DFT results

Task: estimate the r2SCAN result for Ge3Si2C in P3m1 ((10-10) in-plane biaxial strain of -0.5%) (remark: without LO-TO splitting).
Answer: highest optical phonon frequency at Γ 756 cm^-1

Task: estimate the LDA result for β-zirconium monosilicide (remark: without LO-TO splitting).
Answer: highest optical phonon frequency at Γ 410 cm^-1